1. PdTe (Cmcm): HSE06 theoretical bandgap energy 0.00 eV; vs experiment: PdTe (NiAs type, P63/mmc): band gap = 0 eV (a metal, no gap)